At the r2SCAN meta-GGA level, the alpha-NbPd3(100) surface (3.9 Å thick layer) (remark: doubtful: it includes the strain energy of another functional's geometry) shows a surface energy of 2.15 J/m². At the PET-MAD-S 1.6+D3(BJ) (machine-learned potential) level, the ordered ZnSe0.5Te0.5(11-20) surface [P3m1] (4.1 Å thick layer) shows a surface energy of 0.40 J/m².